Computed values

Task: estimate the r2SCAN result for post-perovskite CaSnO3.
Answer: electron effective mass m* 0.35 m₀

Q: What does mTASK give for Ag2 Br1 Cl3 Cs3 I1 (#119)?
A: The electron effective mass m* is 0.46 m₀.

Task: estimate the PBEsol result for K3AgAu2As2 (C2/m).
Answer: electron effective mass m* 0.21 m₀

Task: estimate the HSE12s result for ordered In0.5Ga0.5Se (#2).
Answer: electron effective mass m* 0.16 m₀

Task: estimate the WC result for ordered AlP0.5As0.5 (#122) (remark: doubtful).
Answer: electron effective mass m* 0.31 m₀

Task: estimate the HSE06 result for a freestanding sheet of Mo1 Se1 Te1 (#186) (thickness of 2 layers) (remark: doubtful).
Answer: electron effective mass m* 0.56 m₀

Task: estimate the PBEsol result for ordered Rb0.5K0.5HI2 (#97).
Answer: electron effective mass m* 0.29 m₀

Task: estimate the r2SCAN+D3(BJ) result for ScSiTe3 (P-31m).
Answer: electron effective mass m* 0.51 m₀

Task: estimate the r2SCAN+rVV10+SOC result for ordered Ba0.5Sr0.5Tl2S2 (#10) (remark: doubtful).
Answer: electron effective mass m* 0.36 m₀

Task: estimate the rVV10 result for a freestanding sheet of Hf2 S2 Se4 Zr1 (#12) (thickness of 2 layers) (remark: doubtful).
Answer: electron effective mass m* 0.38 m₀

Task: estimate the r2SCAN result for Lu1 O6 Sc1 Y2 (#14) (remark: doubtful).
Answer: electron effective mass m* 2.68 m₀

Task: estimate the r2SCAN result for Fe1 Nb2 O6 (#12).
Answer: electron effective mass m* 1.85 m₀

Q: What does MS-PBEl give for Ca1 Si1 Sr1 (#216)?
A: The electron effective mass m* is 0.50 m₀.

Q: What does PBEsol give for MgY2HfO6 (P21/c)?
A: The electron effective mass m* is 1.13 m₀.

Task: estimate the r2SCAN+D3(BJ) result for LuBiO3 (Pnma).
Answer: electron effective mass m* 0.70 m₀

Task: estimate the rVV10 result for a freestanding sheet of Mo1 Te2 (#187) (thickness of 2 layers).
Answer: electron effective mass m* 0.62 m₀